DFT results

FSG (SiOF) with 7 at.% F (modeled as Si₃₆F₈O₆₈), reaction Si-O + H2O → Si-OH + H-O of one molecule with one Si-O bond, pre-reaction complex at a representative 1.62 Å Si–O bond, attacked Si coordinated by 4 O, leaving O by 2 Si at 150° to that bond by r2SCAN+rVV10 (remark: the glass is a bond-switching model) -> Si···O separation of the attacked centre and the leaving atom 1.62 angstrom, distance between the attacked Si and the O of the molecule 3.70 angstrom, O(molecule)–H(transferred) distance 0.97 angstrom, d(O_leaving–H_transferred) 3.88 angstrom
organosilicate glass (SiCOH) with one methyl group to three Si (modelled as Si30C10O55H30), reaction Si-O + HCl → Si-Cl + H-O of one molecule with one Si-O bond, at one 1.65 Å bond picked for a low transition state, with the attacked Si bonded to 3 O and 1 C, and the leaving O to 2 Si at an angle of 122° to the bond, at the transition state by r2SCAN+rVV10 (remark: the glass is a bond-switching model) -> Si···O separation of the attacked centre and the leaving atom 1.94 angstrom, distance between the attacked Si and the Cl of the molecule 2.32 angstrom, Cl(molecule)–H(transferred) distance 2.09 angstrom, d(O_leaving–H_transferred) 0.98 angstrom